First-principles data

1. TiN(100) (clean surface), reaction [C2H6N]* + Ru(C6H6)(chd) → [C2H6N]Ru(C6H6)* + chd (Ru(C6H6)(chd) = (benzene)(1,3-cyclohexadiene)ruthenium) at a full inhibitor layer of bis(dimethylamino)dimethylsilane (bound by SiMe2(NMe2)2 → SiC4H12N* + C2H6N*; 1.1 per nm²), less one molecule per cell,, 1.78 nm² supercell: r²SCAN+rVV10 (remark: not checked against measurements; from a constrained structure, not a true saddle; its electronic state is in doubt) transition-state energy relative to the separated reactants 2.95 eV, activation energy from the adsorbed state 3.92 eV
2. amorphous SiO2 surface with an OH density of 4.1 nm⁻², reaction Ru(PhEt)(Et-chd) → Ru(PhEt)* + Et-chd (Ru(PhEt)(Et-chd) = (1-ethyl-1,4-cyclohexadiene)(ethylbenzene)ruthenium) at a full inhibitor layer of (dimethylamino)trimethylsilane (bound by SiMe3(NMe2) + H* → SiC3H9* + C2H7N; 2.8 per nm²), 1.45 nm² supercell: r²SCAN+rVV10 (remark: not checked against measurements; a higher saddle may lie on the way; from a constrained structure, not a true saddle; one patch of a glass that a learned potential made; the constraint may raise the top; the slab has a lower form; the top is only rough) transition-state energy relative to the separated reactants 3.47 eV, ΔE‡ shift of the TS level by the inhibitor (inhibited − uninhibited, best site on each) 3.16 eV
3. bare W(110) surface, reaction W-[C2H6Si]* + HfCl4 → W-HfCl3* + [C2H6Si]Cl* at a full inhibitor layer of dichlorodimethylsilane (bound by SiMe2Cl2 → SiC2H6* + 2 Cl*; 2.0 per nm²), 1.48 nm² supercell: optB88-vdW//r²SCAN+rVV10 (remark: not checked against measurements; from a constrained structure, not a true saddle) transition-state energy relative to the separated reactants 1.32 eV, activation energy from the adsorbed state 2.47 eV
4. a-Si3N4 with 4.3 NH2/nm² and 4.3 NH/nm², reaction [C2H3O2]* + Mo(CO)6 → [C2H3O2]Mo(CO)5* + CO at a full inhibitor layer of acetic acid (bound by AcOH + NH2* → C2H3O2* + NH3; 4.3 per nm²), less one molecule per cell,, 1.16 nm² supercell: rev-vdW-DF2//r²SCAN+rVV10 (remark: not checked against measurements; its edge-sharing tetrahedra may be unusually reactive; one patch of a glass that a learned potential made; the slab has a lower form) transition-state energy relative to the separated reactants 0.72 eV, activation energy from the adsorbed state 1.18 eV, energy of the adsorbed products relative to the separated reactants 0.18 eV, overall reaction energy, separated reactants to separated products 0.34 eV
5. hydroxylated alpha-Al2O3 (0001) surface with 15.3 bridging OH groups per square nanometre, reaction O-H* + Ir(acac)3 → O-Ir(acac)2* + Hacac (first ligand exchange), 1.37 nm² surface cell: r²SCAN+rVV10 (remark: this method missed its lab check on barriers; a higher saddle may lie on the way; a structure isn't fully relaxed; crowded by its periodic images) transition-state energy relative to the separated reactants 0.34 eV
6. m-ZrO2(-111) hydroxylated with 4.5 bridging OH nm⁻², reaction O-H* + Hf(NMe2)4 → O-Hf(NMe2)3* + HNMe2 (Hf(NMe2)4 = tetrakis(dimethylamido)hafnium) at a full inhibitor layer of butanethiol (bound by BuSH + OH* → C4H9S* + H2O; 3.0 per nm²), 1.33 nm² supercell: HSE06-D3(BJ)//r²SCAN+rVV10 (remark: not checked against measurements) transition-state energy relative to the separated reactants 0.25 eV, activation energy from the adsorbed state 1.36 eV, ΔE‡ shift of the TS level by the inhibitor (inhibited − uninhibited, best site on each) 2.95 eV, energy of the adsorbed products relative to the separated reactants -0.71 eV, overall reaction energy, separated reactants to separated products -0.78 eV
7. amorphous-phase HfO2, reaction Hf-O + H2O → Hf-OH + H-O of one molecule with one Hf-O bond, for cleavage of one 1.92 Å bond chosen for its low transition- and final-state energies, with attack on Hf bound to 7 O and the leaving O bridging 2 Hf at 113°: rev-vdW-DF2 on r²SCAN+rVV10 geometries (remark: barely checked against measurements; a learned potential made the glass; other bonds change too; probably about 0.2 eV too low, to judge by coupled cluster on molecules; the search is unsure in glasses with a metal; the attacked bond doesn't fully break) transition-state energy relative to the gas-phase molecule and pristine glass -0.88 eV, ΔE‡ relative to the molecule's lowest minimum beside the bond 0.21 eV
8. bare Ru(0001) surface, reaction Hf(OtBu)4 → Hf(OtBu)3* + OtBu* (Hf(OtBu)4 = tetrakis(tert-butoxo)hafnium) at a full inhibitor layer of (dimethylamino)trimethylsilane (bound by SiMe3(NMe2) → SiC5H14N* + ½ H2; 1.9 per nm²), less one molecule per cell,, 1.57 nm² supercell: optB88-vdW//r²SCAN+rVV10 (remark: not checked against measurements; an unconfirmed saddle) transition-state energy relative to the separated reactants 0.16 eV, activation energy from the adsorbed state 1.67 eV, ΔE‡ shift of the TS level by the inhibitor (inhibited − uninhibited, best site on each) 2.09 eV